| formula | symmetry | method | remark | formation energy referenced to the Pnma phases of MgTiO3 and MgZrO3 [meV atom⁻¹] |
|---|---|---|---|---|
| triclinic Mg4O12TiZr3 | #2 | DFT (PBEsol) | doubtful: the cell and its end members may not have kept one structure | 9.385 |
| triclinic Mg4O12Ti3Zr | #2 | DFT-LDA | doubtful: it includes the strain energy of another functional's geometry | 10.58 |